First-principles data

formula & symmetry & system & functional & remark & formation energy per atom [eV/atom] \\
\hline
BaNiPdAs2 & P21/m & 1 + 1 superlattice & DFT (PBEsol) & - & -0.7 \\
monoclinic NiPtPd$_{2}$Si$_{4}$ & Pm, no. 6 & (1,1) superlattice & MACE-MPA-0 (machine-learned potential) & - & -0.6 \\
TaWMo4 & Cmme & 2 + 2 superlattice & DFT (PBEsol) & - & -0.1 \\
tetragonal CdMgZn$_{2}$S$_{4}$ & P$\bar{4}$2m, no. 111 & - & DFT (PBE) & - & -0.9 \\
InGaSeTe & - & 2D sheet & PBE+D3(BJ) & - & -0.3 \\
Mg2SSe & R3m & - & PBE+D3(BJ) & doubtful: it includes the strain energy of another functional's geometry & -1.4 \\
orthorhombic Pd$_{2}$SiGe & Pmc2$_{1}$, no. 26 & (3,3) superlattice & DFT (PBE) & doubtful: it includes the strain energy of another functional's geometry & -0.5 \\
rhombohedral Bi$_{2}$AlRuO$_{6}$ & R3, no. 146 & (1,1) superlattice & DFT (r2SCAN) & - & -1.7 \\
ZrTiSiGe & Pm & 1 + 1 superlattice & PW91 & - & -0.7 \\
trigonal Mo$_{4}$S$_{2}$Se$_{5}$Te & P3m1, no. 156 & - & MS2 & doubtful: it includes the strain energy of another functional's geometry & -0.7 \\
MgZnCd2O4 & Cm & 1 + 1 superlattice & MACE-MPA-0 (machine-learned potential) & - & -1.6 \\
Ni4Co & I4/m & - & DFT (PBEsol) & - & 0.0 \\
monoclinic Zn$_{6}$SSe$_{5}$ & Cm, no. 8 & - & DFT-LDA & doubtful: it includes the strain energy of another functional's geometry & -0.6 \\
trigonal In$_{2}$Al$_{2}$PNSb$_{2}$ & P3m1, no. 156 & (2,2) superlattice & MACE-MPA-0 (machine-learned potential) & - & -0.1 \\
InB2P2As & I-4m2 & - & PW91 & doubtful: it includes the strain energy of another functional's geometry & 0.0 \\
HfPdCdZn & Pmmm & - & PET-MAD-S 1.6 (machine-learned potential) & - & -0.3 \\